Calculated properties

PtCs$_2$Te$_2$ (space group Immm)
functional: r²SCAN
optical permittivity ε$_{opt}$: 6.21

ZnCN2 (space group I-4m2)
functional: HSE06
optical permittivity ε$_{opt}$: 3.29
min ω$_{opt}$(Γ): 188 cm^-1
highest zone-centre phonon wavenumber with the longitudinal-optical (LO) correction: 2301 cm^-1

La2WO6 (space group I-42m)
functional: r²SCAN
optical permittivity ε$_{opt}$: 3.76
min ω$_{opt}$(Γ): 46 cm^-1
highest zone-centre phonon wavenumber with the longitudinal-optical (LO) correction: 986 cm^-1

LiSiBO4 (space group I-4)
functional: HSE06
optical permittivity ε$_{opt}$: 2.56
min ω$_{opt}$(Γ): 272 cm^-1
highest zone-centre phonon wavenumber with the longitudinal-optical (LO) correction: 1198 cm^-1

Ga$_3$Li$_4$Si$_3$O$_{12}$Cl sodalite
functional: r²SCAN
optical permittivity ε$_{opt}$: 2.53

BeLiKH$_4$ (space group P6$_3$)
functional: r²SCAN
optical permittivity ε$_{opt}$: 2.62
min ω$_{opt}$(Γ): 96 cm^-1
highest zone-centre phonon wavenumber with the longitudinal-optical (LO) correction: 1763 cm^-1

Lu$_6$CaRb$_7$F$_{27}$ (space group R3)
functional: r²SCAN
optical permittivity ε$_{opt}$: 2.13
min ω$_{opt}$(Γ): 15 cm^-1
highest zone-centre phonon wavenumber with the longitudinal-optical (LO) correction: 533 cm^-1

lead tin fluoride (PbSnF$_4$) (space group Aem2)
functional: r²SCAN
optical permittivity ε$_{opt}$: 3.60